{"formula": "ZrAsTe", "sg": "P4/nmm", "xc": "r2SCAN+rVV10, from the optical spectrum", "plasma frequency of the conduction electrons [eV]": 4.36}
{"formula": "Li3MoF6", "sg": "P-3c1, trigonal", "xc": "r2SCAN+U", "ΔE_f [eV per atom]": -3.04}
{"formula": "Cs2OsWO8", "sg": "I-42m, tetragonal", "case": "gap: own, wavelength: 589, thickness: 500", "xc": "r2SCAN with independent particles and r2SCAN's gap", "electronic contribution to the relative permittivity at the independent-particle level": 3.99}
{"formula": "GaThN", "sg": "P4/nmm, tetragonal", "xc": "r2SCAN+rVV10, from the optical spectrum", "plasma frequency of the conduction electrons [eV]": 5.10}
{"formula": "ZrBeB", "sg": "Immm", "xc": "DFT (r2SCAN)", "net spin moment [μB per atom]": 0.00}
{"formula": "YbNiH2", "sg": "P4/mmm", "xc": "DFT (r2SCAN)", "ΔE_f [eV per atom]": -0.48}
{"formula": "ordered Ba0.5Sr1.5NCl", "sg": "R3m, rhombohedral", "xc": "r2SCAN+rVV10", "ΔE_f [eV per atom]": -1.72}
{"formula": "Ge7SiAs8Se8", "sg": "C2/c", "xc": "r2SCAN+rVV10", "net spin moment [μB per atom]": 0.00}
{"formula": "Zr3NbN4", "sg": "Pm-3m, cubic", "xc": "linear response in PBEsol", "electron-phonon coupling constant λ": 1.21}
{"formula": "ordered Na0.5Li1.5ZnCl4", "sg": "P2_1/m, monoclinic", "xc": "DD-r2SCANH with spin-orbit coupling", "calculated band gap [eV]": 8.21}
{"formula": "AuInS2", "sg": "R-3m, rhombohedral", "xc": "r2SCAN+rVV10", "mass per unit volume [g cm⁻³]": 6.67, "cohesive energy per atom [eV per atom]": 3.66}
{"formula": "Ba2TiSnO6", "sg": "Fm-3m, cubic", "xc": "r2SCAN, of the electrons alone, at long wavelengths", "real part of the refractive index": 2.207, "birefringence δ": 0.000}
{"formula": "Mn2BiSb", "sg": "P-6m2", "xc": "a learned potential, harmonic, on a structure that the potential relaxed and DFT didn't", "lowest Γ-point optical phonon frequency from a machine-learned potential (negative if imaginary) [cm-1]": 92, "MLIP highest zone-center phonon frequency without the non-analytical correction [cm-1]": 218, "MLIP-predicted frequency of the softest cell-doubling mode (negative for an unstable mode) [cm-1]": 43, "frequency of the most unstable phonon mode with a machine-learned interatomic potential (negative, or 0 if all modes are stable) [cm-1]": 0, "maximum phonon frequency (machine-learning potential) [cm-1]": 218, "first moment of the normalised phonon DOS from a machine-learned potential [cm-1]": 122}
{"formula": "Li4BeP2", "sg": "P-4m2, tetragonal", "xc": "a calculation of effective masses (r2SCAN on HSE06's structure, without spin-orbit coupling)", "hole effective mass in the lightest direction [m0]": 0.35, "hole effective mass in the heaviest direction [m0]": 0.82, "energy separation between the highest and second-highest valence bands at the VBM k-point [eV]": 1.54, "smallest vertical gap to the next band up among states near the conduction band edge [eV]": 0.00, "minimum splitting between the top two valence bands near the VBM [eV]": 0.00}
{"formula": "KSb", "sg": "P2_1/c, monoclinic", "xc": "r2SCAN+rVV10", "conduction-band density of states effective mass [m0]": 0.77, "lightest principal electron mass [m0]": 0.39, "m*_e along the heaviest axis [m0]": 0.71, "vertical energy gap from the conduction band edge to the next band up [eV]": 0.60, "hole DOS mass [m0]": 3.36, "hole effective mass in the lightest direction [m0]": 0.98}
{"formula": "SrB2O4", "sg": "C2/c", "xc": "DFT (r2SCAN)", "calculated band gap [eV]": 5.63}
{"formula": "AgAuBr4", "sg": "I4/mcm, tetragonal", "xc": "r2SCAN+rVV10", "volume per atom [A^3/atom]": 27.0}
{"formula": "HClO", "sg": "Cmc2_1, orthorhombic", "xc": "r2SCAN+rVV10", "ΔE_f [eV per atom]": -0.43}
{"formula": "Bi4GeTe6S", "sg": "P-3m1, trigonal", "xc": "HSE06 with spin-orbit coupling", "ΔE_valley (VBM, HSE06) [meV]": 0.000}
{"formula": "NaSnBi", "sg": "P6_3mc, hexagonal", "xc": "r2SCAN+rVV10", "mass per unit volume [g cm⁻³]": 5.96, "cohesive energy per atom [eV per atom]": 2.61, "DOS at E_F [per eV per atom]": 0.099}
{"formula": "RbLiBeF4", "sg": "P6_3, hexagonal", "xc": "r2SCAN+rVV10", "ΔE_f [eV per atom]": -3.36}
{"formula": "Cu2IBr", "sg": "Pnma", "xc": "r2SCAN+D4", "conduction-band density of states effective mass [m0]": 0.28, "smallest vertical gap to the next band up among states near the conduction band edge [eV]": 0.76, "lightest principal electron mass [m0]": 0.23, "m*_e along the heaviest axis [m0]": 0.33, "vertical energy gap from the conduction band edge to the next band up [eV]": 0.90, "hole DOS mass [m0]": 3.82}
{"formula": "PrCu2Si2", "sg": "I4/mmm", "xc": "DFT (r2SCAN)", "bulk resistivity at room temperature [micro-ohm cm]": 10.1}
{"formula": "LaMgNi4", "sg": "F-43m", "xc": "DFT (r2SCAN)", "ΔE_f [eV per atom]": -0.24}